formula; symmetry; system; theory; remark; result
α-cristobalite SiO2(101) with 4.9 single silanols per nm²; -; band of the Mo-O stretch of O bonded to Mo (one mode per cell) at the reacting site after the step O-H* + MoOCl4 → O-MoOCl3* + HCl, 1.6 nm² cell; rev-vdW-DF2; the product may have lower forms; mean length of the stretching bonds 1.666 Å
otherwise H-covered Si(001) with a (2×1) reconstruction; -; reaction SiH4(g) → SiH3* + H* (dissociative adsorption) at neighbouring atoms of two dimers in one row (bare Si and bare Si), surface supercell of 2.36 nm²; transition-state theory on HSE06-D3(BJ)//r2SCAN+rVV10; "r2SCAN+rVV10 missed its lab check on barriers; the saddle may be that of another motion"; "log10 of the rate of crossing the barrier in s⁻¹ (from the gas at 1 Torr, per free site, 400 °C) 4.4; log10 of the rate of crossing the barrier in s⁻¹ (from the gas at 1 Torr, per free site, 600 °C) 4.2; log10 of the rate of crossing the barrier in s⁻¹ (from the gas at 1 Torr, per free site, 800 °C) 4.1; log10 of the rate of crossing the barrier in s⁻¹ (from the gas at 1 Torr, per free site, 1000 °C) 4.1; log10 of the rate constant of crossing the barrier in s⁻¹ (from the adsorbed state, 400 °C) 10.4; log10 of the rate constant of crossing the barrier in s⁻¹ (from the adsorbed state, 600 °C) 10.7"
O vacancy near the monoclinic-HfO2(001)/amorphous-SiO2 interface; -; 3.4 Å into monoclinic HfO2 from interface 1, site bonded to 3 Hf; HSE; one site in one model; "net spin moment (charge state +1) 1 μB; shortest distance across the vacancy, Hf-Hf (charge state +1) 3.47 Å; largest Hirshfeld spin of one atom, on Hf (charge state +1) 0.27 μB"
amorphous InGaZnO4 with a low mass density of 5.24 g cm⁻³; -; "O atom (bonded to 1 In and 2 Zn; 2.64 Å from the defect) at interstitial H (charge -1; as H on metal; nearest metals In at 1.9 Å, In at 2.1 Å, Ga at 3.1 Å, Zn at 3.3 Å and Zn at 3.5 Å)"; LAK on r2SCAN geometries; "such values missed their lab check; a learned potential made the glass; usually not the lowest form at this charge"; quadrupole coupling C_Q of ¹⁷O 4.59 MHz
HF adsorbed on I-precovered Ru(0001) with 5.9 I atoms per nm²; -; A = 1.02 nm²; rev-vdW-DF2; -; F-H bond length within the adsorbate 0.96 Å
In; I4/mmm, no. 139; -; r²SCAN; not checked against measurements; "product ρλ of resistivity and mean free path (constant mean free path, along a) 7.54 ×10⁻¹⁶ Ω m²; product ρλ of resistivity and mean free path (constant mean free path, along c) 7.09 ×10⁻¹⁶ Ω m²; product ρλ of resistivity and mean free path (constant mean free path, averaged over directions) 7.39 ×10⁻¹⁶ Ω m²"
single gas-phase pair of neutral Mg and Re atoms; -; lowest-energy state found, with respect to the isolated atoms; scalar-relativistic r2SCAN; not checked against measurements; "interaction energy (0.6 Å apart) 714.3 eV; interaction energy (0.7 Å apart) 417.8 eV; interaction energy (0.8 Å apart) 260.2 eV"
interstitial H near the interface of Si3N4 on the polar faces of Al0.25Ga0.75N; -; 5.0 Å into the amorphous Si3N4 from interface 1, the metal face, (0001), of Al0.25Ga0.75N against Si3N4, bonded to 1 N at charge +1, bonded to 1 Si at charge -1; TASK; "one site in one model; one charge is only metastable; its depth differs with its charge; the same calculation in HSE06 missed its lab check"; transition level above valence band of Al0.25Ga0.75N (+1/0) 4.41 eV
perovskite SrTiO3 with 1 Hf for Ti in 4 formula units; -; (001) film clamped to the lattice of SrVO3, space group P4, pseudocubic axes a ≤ b; GGA-PBEsol; "the same calculation in PBEsol on the r2SCAN+rVV10 structure missed its lab check; for one orientation of the dopants"; "optical permittivity along a 5.67; optical permittivity along b 5.67; optical permittivity along c 5.28"
amorphous Si3N4 with 4.3 F and 4.3 NH per nm²; -; reaction N-H* + SiMe3(NMe2) → N-SiMe3* + HNMe2 (SiMe3(NMe2) = (dimethylamino)trimethylsilane), 1.16 nm² cell; r2SCAN+rVV10; "one patch of a glass that a learned potential made; the slab has a lower form"; "H-N distance at the transition state (a bond that the reaction forms) 1.04 Å; Si-N distance at the transition state (a bond that the reaction forms) 2.43 Å; N-H distance at the transition state (a bond that the reaction breaks) 1.86 Å; Si-N distance at the transition state (a bond that the reaction breaks) 1.91 Å; lower bound on the transition state's imaginary frequency 89 cm-1; zero-point correction to the transition-state energy (relative to the separated reactants) 0.12 eV"
beta-Ga2O3; C2/m; vacancy of Ga, charge +1, spin 1, on the Ga site with 4 O at a mean 1.84 Å, about C1 symmetry; DD-PBE0 on HSE06 geometries; "a lower, rearranged state exists; the state is in doubt"; "net spin on all the Ga atoms -0.02 electrons; net spin on all the O atoms 2.02 electrons"
amorphous mixed oxide of indium, gallium and zinc in the atomic proportions 3:1:2; -; "Ga atom (neighbours O at 1.84, 1.85 and 1.87 Å; H at 1.59 Å; nearest metal Ga at 3.08 Å; 1.59 Å from the defect) at an O vacancy holding two H (charge 0; as two H on metals; the missing O was bonded to 2 In and 1 Ga; nearest metals Ga at 1.8 Å, In at 2.1 Å, In at 2.4 Å, Ga at 3.4 Å and Zn at 3.5 Å)"; r²SCAN; "not checked against measurements; a learned potential made the glass; with the core hole its sign may differ"; "initial-state Ga 1s binding-energy shift (relative to its element's mean in the defect-free film) 0.55 eV; initial-state Ga 1s binding-energy shift (relative to the same atom without the defect) 0.47 eV"
trivalent germanium center (three Ge-Ge back bonds) plus added hydrogen near the (001) Ge/SiO2 boundary; -; distance from interface 1 into the Ge: 0.7 Å; HSE; "one site in one model; a lower structure may be missing; not checked against measurements"; "binding energy (positive if bound) relative to a free H atom (charge 0 before and after) 3.10 eV; binding energy (positive if bound) relative to a free H atom (Fermi level at the VBM of Ge) 3.05 eV; binding energy (positive if bound) relative to a free H atom (Fermi level at mid-gap of Ge) 2.72 eV; binding energy (positive if bound) relative to a free H atom (Fermi level at the CBM of Ge) 2.39 eV"
CHC(C)O(a) → CCO(a) + CH(a) on the copper (111) surface; -; -; r2SCAN+rVV10//rev-vdW-DF2; not checked against measurements; reaction energy (each species adsorbed separately) -0.88 eV
zinc-blende InP; F-43m, no. 216; phosphorus vacancy (V_P), total spin moment of 0 μB in the +1 charge state and 1 μB in the 0 charge state; HSE; "one charge is never the lowest (negative U); such values missed their lab check"; "relaxation energy (charge +1, from the geometry of charge 0) 0.35 eV; Huang Rhys factor (charge +1, from the geometry of charge 0) 40; effective phonon energy (charge +1, along the +1/0 configuration coordinate) 8 meV; relaxation energy (charge 0, from the geometry of charge +1) 0.44 eV; Huang Rhys factor (charge 0, from the geometry of charge +1) 45; effective phonon energy (charge 0, along the +1/0 configuration coordinate) 9 meV"
wurtzite AlN; P63mc, no. 186; oxygen on the nitrogen site (O_N), charge -1, atom: N with 4 Al at 1.83 to 1.91 Å, 4.2 Å from the defect; PBEsol ΔSCF on r2SCAN geometries; such values missed their lab check; core-level N 1s binding-energy shift (relative to the perfect crystal) -0.92 eV